With DFT (PBEsol), we obtain for CaPb3O2Po2 (space group Imma) a mixing enthalpy with respect to P4/nmm Pb₂OPo and P4/nmm Ca₂OPo of 71.26 meV per atom.